Calculated properties

We ran r²SCAN+rVV10 on the (011) surface of BiMgO2Cl (P21/m) and found that its surface energy is 0.61 J/m².
We ran r²SCAN on a (101) slab of D022 Al3Ti and found that its surface energy is 1.88 J/m².
We ran r²SCAN on the (111) surface of ZrPd2Cd (Fm-3m) and found that its surface energy is 1.57 J/m².
When a (11-21) slab of ReScSi (#189) is calculated with r²SCAN, the surface energy is 2.14 J/m².
We ran r²SCAN on the (101) surface of NbRhIr2 (P4/mmm) and found that its surface energy is 3.11 J/m².
When a (01-12) slab of Al2Pd2Si (#164) is calculated with r²SCAN, the surface energy is 1.24 J/m².
When a (311) slab of C15 Laves phase V2Ta is calculated with r²SCAN, the surface energy is 2.87 J/m².
We ran r²SCAN on a (110) slab of AlNbTi2 (#139) and found that its surface energy is 2.18 J/m².
When the (001) surface of TiSi2O6 (C2) is calculated with r²SCAN, the surface energy is 0.58 J/m².
We ran r²SCAN+D4 on a (010) slab of GeNBr (#29) and found that its surface energy is 0.10 J/m².
When a (001) slab of Bi2PO4Cl3 (#11) is calculated with r²SCAN+rVV10, the surface energy is 0.15 J/m².
We ran r²SCAN on a (001) slab of IrNiW (#44) (spin polarization neglected) and found that its surface energy is 3.04 J/m².
When the (100) surface of Ta4Rh3B3 (Pm-3m) is calculated with r²SCAN, the surface energy is 2.27 J/m².
When a (100) slab of C15 Rh2Lu (#227) is calculated with r²SCAN, the surface energy is 1.97 J/m².
When the (101) surface of Nb2Si (I4/mcm) is calculated with r²SCAN, the surface energy is 2.50 J/m².
We ran r²SCAN on the (100) surface of V3Al (Pm-3m) and found that its surface energy is 2.30 J/m².